Cs₂Cu₃Au₃S₄ [P3̄m1] by r2SCAN+rVV10 -> theoretical band gap 1.82 eV
UB₆O₁₂ [R3̄] by HSE06 -> theoretical band gap 3.79 eV
KIr4Al3Sn [P4/nmm] by HSE06 -> theoretical band gap 0.00 eV
Pd₂Cu [P3̄m1], spin polarization neglected by r2SCAN -> theoretical band gap 0.00 eV